compound; symmetry; method; remark; energy of mixing from NaZnH3 and NaHgH3 in the Pm-3m structure [meV/atom]
Na2ZnHgH6; Fm-3m; PET-MAD-S 1.6 (machine-learned potential); doubtful: the cell and its end members may not have kept one structure; 5.823